Compound & Symmetry & Case & measured & Functional & Remark & Computed band gap [eV] \\
\hline
orthorhombic CoRuMoW & Pmmm, no. 47 & - & - & TPSS & - & 0.00 \\
rhombohedral Si$_{3}$Ge$_{3}$N$_{8}$ & R3, no. 146 & - & - & HSE06@PBE & - & 4.33 \\
monoclinic Ge$_{4}$OS$_{3}$ & Pm, no. 6 & - & - & GW (G0W0@PBE) & - & 1.26 \\
trigonal SnZrSe$_{4}$ & P$\bar{3}$m1, no. 164 & - & - & r²SCAN+rVV10 & - & 0.63 \\
orthorhombic ZnCdF$_{4}$ & Cmmm, no. 65 & external pressure of 9 GPa & - & PBE & - & 3.10 \\
monoclinic CdSnGe$_{2}$N$_{4}$ & Cm, no. 8 & in the SnZnGe$_{2}$N$_{4}$ lattice & - & HSE06@PBE & - & 0.87 \\
trigonal EuGeN$_{2}$ & P3m1, no. 156 & (0001) biaxial strain, ε$_{∥}$ = +2%, ε$_{⊥}$ = 0 & - & PBEsol & - & 0.00 \\
trigonal Be$_{3}$Cd$_{3}$S$_{5}$Se & P3m1, no. 156 & +2% strain applied along the [0001] axis & - & HSE06@PBE & - & 2.37 \\
zinc-blende SiGe & F-43m & +1% uniaxial strain along [111] & Si0.5Ge0.5 (alloy, amorphous): optical gap = 1.45 eV (film, hydrogenated a-Si,Ge:H, about 50 at.% Ge, glow discharge, Tauc plot) & GW (G0W0@PBE) & - & 0.99 \\
zinc-blende indium bismuthide & - & (110) biaxial strain, ε$_{∥}$ = -2.4%, ε$_{⊥}$ = 0 & - & PBE & - & 0.00 \\
CaCdBr4 & P2/m & -3% uniaxial strain along [001] & - & HSE06@PBE & - & 4.15 \\
ZrHf$_{2}$S$_{4}$Se$_{2}$ & - & 2D form & - & PBEsol & - & 0.79 \\
Ga2AlP3 & C2221 & - & - & HSE06@PBE & - & 2.31 \\
tetragonal Pt$_{2}$GeSi & P4/mmm, no. 123 & external pressure of 8 GPa & - & LDA (VWN) & - & 0.00 \\
orthorhombic GeSiO$_{4}$ & Imm2, no. 44 & external pressure of 7.5 GPa & - & HSE06@PBE & - & 6.19 \\
rhombohedral NbTaAg$_{2}$O$_{6}$ & R3, no. 146 & - & - & PBE & - & 2.23 \\
rhombohedral GaInSSe & R3m, no. 160 & - & - & LDA & - & 0.67 \\
tetragonal cesium silver antimony iodide (Cs$_{2}$AgSbI$_{6}$) & P4/mmm, no. 123 & - & - & WC & - & 0.00 \\
rhombohedral Al$_{2}$TeSe & R3m, no. 160 & in the Ga$_{2}$TeSe lattice & - & HSEsol & - & 1.29 \\
triclinic Na$_{2}$H$_{4}$NiSe$_{2}$O$_{10}$ & P$\bar{1}$, no. 2 & - & - & r²SCAN0 & - & 6.07 \\
monoclinic GeSi$_{3}$C$_{3}$Sn & C2, no. 5 & (001) biaxial strain, ε = +4.5% & - & optB88-vdW & - & 0.51 \\
AlYO3 & P3m1 & at 10 GPa & - & r²SCAN & doubtful & 4.24 \\
Cr5B3 & I4/mcm & - & band gap = 0 eV (metallic, no gap) & PBE & - & 0.00 \\
tetragonal PtGeO$_{2}$ & P4mm, no. 99 & - & - & r²SCAN+rVV10 & - & 0.85 \\
trigonal WPdS$_{3}$Se & P3m1, no. 156 & external pressure of 3 GPa & - & PBE & - & 0.00 \\
monoclinic Mo$_{4}$Se$_{7}$Te & Pm, no. 6 & (001) biaxial strain, ε = +1.5% & - & r²SCAN+rVV10 & - & 0.72 \\
monoclinic Zr$_{3}$CN$_{2}$ & C2/m, no. 12 & shear strain of +3.6% between the [001] and [010] directions & - & PBE & - & 0.00 \\
Sc2LuAlO6 & R3 & - & - & HSE03 & - & 6.02 \\
tetragonal ZnCdTe$_{2}$ & P$\bar{4}$m2, no. 115 & -0.8% strain applied along the [001] axis & - & PBEsol+D3(BJ) & - & 1.15 \\
orthorhombic Cu$_{3}$Mn & Cmmm, no. 65 & +1.5% strain applied along the [010] axis & - & PBE & not the ground state & 0.00 \\
GaSbSe3 & - & sheet & - & PBE & - & 0.00 \\
rhombohedral MgGeSn$_{2}$O$_{6}$ & R3, no. 146 & - & - & B3LYP & - & 3.41 \\